DFT results

1. monoclinic indium gallium zinc oxide (space group P2/m), F interstitial defect neighboring Si incorporated on the Ga sublattice, Ga and Zn ordered in rows, charge +1, spin 1/2, about C1 symmetry, nucleus: Ga with 4 O at 1.82 to 1.86 Å, 1.82 Å from the atom with the most spin: DD-PBE0 on HSE06 geometries (remark: a lower, rearranged state exists; the isotropic part lacks core polarization) ⁶⁹Ga isotropic hyperfine coupling -78.7 MHz, Ga-69 dipolar hyperfine constant A_dip (A∥ = A_iso + 2A_dip) -0.75 MHz
2. wurtzite gallium mononitride (space group P6_3mc), N vacancy, charge 0, spin 1/2, about Cs symmetry, nucleus: Ga with 3 N at 1.95 to 1.96 Å, with the most spin: DD-PBE0 on HSE06 geometries (remark: the isotropic part lacks core polarization) ⁶⁹Ga isotropic hyperfine coupling 752 MHz, Ga-69 dipolar hyperfine constant A_dip (A∥ = A_iso + 2A_dip) 31.8 MHz
3. beta-gallium sesquioxide, Mn incorporated on the Ga sublattice, charge +1, spin 3/2, on the Ga site with 6 O at a mean 2.00 Å, about Cs symmetry, nucleus: Ga with 6 O at 1.92 to 2.13 Å, 3.06 Å from the atom with the most spin, mean of 2 alike: PBEsol on HSE06 geometries (remark: the isotropic part lacks core polarization) ⁶⁹Ga isotropic hyperfine coupling 24.5 MHz, Ga-69 dipolar hyperfine constant A_dip (A∥ = A_iso + 2A_dip) 1.32 MHz
4. ZB gallium monoarsenide, C interstitial defect, charge +1, spin 1/2, about C2v symmetry, nucleus: Ga with 4 As at 2.44 to 2.45 Å, 7.33 Å from the atom with the most spin, mean of 4 alike: DD-PBE0 on HSE06 geometries (remark: the isotropic part lacks core polarization) ⁶⁹Ga isotropic hyperfine coupling 9.00 MHz, Ga-69 dipolar hyperfine constant A_dip (A∥ = A_iso + 2A_dip) 0.80 MHz